Hf2MoAu [P4/mmm]; HSE12s; min. optical phonon freq. at Γ (imag. as negative) 68.69 1/cm
LiCd2AlO4 [I-42m], on the lattice of LiZn2AlO4; DFT-PBEsol; min. optical phonon freq. at Γ (imag. as negative) 95.61 1/cm; average high-frequency dielectric constant 4.221; n_∞ (orientational average) 2.055; Δn (n_e − n_o) 0.018
KIF2 [P63/mmc]; DFT-r2SCAN; min. optical phonon freq. at Γ (imag. as negative) -33.46 1/cm
rhombohedral ordered In₀.₄Al₀.₆N [R3m, no. 160]; DFT-r2SCAN; min. optical phonon freq. at Γ (imag. as negative) 63.49 1/cm; average high-frequency dielectric constant 5.396; n_∞ (orientational average) 2.323
open-framework Si (Si24) [Cmcm, no. 63], +1% biaxial strain in the (010) plane; DFT (LDA); min. optical phonon freq. at Γ (imag. as negative) 57.15 1/cm
hexagonal YbHgSn [P6₃mc, no. 186]; DFT-r2SCAN; min. optical phonon freq. at Γ (imag. as negative) 52.52 1/cm
trigonal Mg₂Hg₃Zn₃S₈ [P3m1, no. 156]; DFT-PBEsol; min. optical phonon freq. at Γ (imag. as negative) 17.53 1/cm; in-plane (⊥ c) lattice thermal conductivity at 300 K 2.732 W/m·K
trigonal H₂Hg₂O₃ [P3̄m1, no. 164]; vdW-DF-cx; min. optical phonon freq. at Γ (imag. as negative) -167.5 1/cm